DFT results

r2SCAN meta-GGA run on CrNbO6Ti [P-421m] (remark: the magnetic order is undecided) finished: magnetization M = 0.33 Bohr magnetons per atom
HSE06 hybrid DFT run on AsCu2S4Tl [Ama2] finished: magnetization M = 0.00 Bohr magnetons per atom
r2SCAN+rVV10 run on B7H2N7NaO2P [P-1] finished: magnetization M = 0.00 Bohr magnetons per atom
r2SCAN meta-GGA run on LiMgO [P-3m1] finished: magnetization M = 0.00 Bohr magnetons per atom